DFT results

Compound, Case, Method, Remark, Thermochemical threshold energy at 0 K [eV]
gas-phase dissociative electron attachment e⁻ + Ru(acac)2 → Ru(acac) + acac⁻, acac: acetylacetonato, ωB97M-V//ωB97X-D3(BJ), not checked against measurements; a ground state's spin is unsure, 1.71
reaction Sn(NCO)4(g) + e⁻ → Sn(NCO)3(g) + NCO⁺(g) + 2e⁻, -, ωB97M-V//ωB97X-D3(BJ), not checked against measurements, 15.24
gas-phase dissociative ionization e⁻ + IrCp(C2Me2)(CO) → IrCp(C2Me2) + CO⁺ + 2 e⁻, C2Me2: 2-butyne, PBE0-D3(BJ)//ωB97X-D3(BJ), not checked against measurements, 15.26
the gas-phase dissociative ionization e⁻ + AsH(tBu) → As(tBu)⁺ (rearranged) + H + 2 e⁻, -, PBE0-D3(BJ)//ωB97X-D3(BJ), not checked against measurements, 10.58
the gas-phase dissociative ionization e⁻ + InFBr2 → InFBr + Br⁺ + 2 e⁻, -, r2SCAN-D4//ωB97X-D3(BJ), not checked against measurements, 14.92
gas-phase dissociative ionization e⁻ + Re(NMe2) → Re⁺ + NMe2 + 2 e⁻, -, B2GP-PLYP-D3(BJ)//ωB97X-D3(BJ), not checked against measurements, 10.17
gas-phase ion-pair formation e⁻ + BeMe2 → BeMe⁺ + CH3⁻ + e⁻, -, B2GP-PLYP-D3(BJ)//ωB97X-D3(BJ), not checked against measurements, 11.78
gas-phase dissociative ionization e⁻ + WO2(OH)(OtBu) → WO(OH)(OtBu)⁺ + O + 2 e⁻, -, ωB97M-V//ωB97X-D3(BJ), not checked against measurements, 14.16
gas-phase EI fragmentation TeOF3 + e⁻ → [TeOF2]⁺ + F + 2e⁻, -, ωB97M-V//ωB97X-D3(BJ), not checked against measurements, 12.92
reaction TaO(OH)3(g) + e⁻ → Ta(OH)3⁺(g) + O⁻(g) + e⁻, -, CCSD(T)//ωB97X-D3(BJ), not checked against measurements, 13.00
gas-phase dissociative ionization e⁻ + SnCl(OMe) → SnCl + OCH3⁺ (rearranged) + 2 e⁻, -, B2GP-PLYP-D3(BJ)//ωB97X-D3(BJ), not checked against measurements, 10.68
the gas-phase dissociative ionization e⁻ + CoOI → CoO + I⁺ + 2 e⁻, -, B2GP-PLYP-D3(BJ)//ωB97X-D3(BJ), "not checked against measurements; includes a large, rough spin-orbit shift; spin-contaminated", 13.79